The (001) surface plane of monoclinic InAgTi (C2/m, No. 12) (9.6 Å film) was studied in DFT-LDA (remark: doubtful: it includes the strain energy of another functional's geometry), where its specific surface energy equals 1.38 J/m2.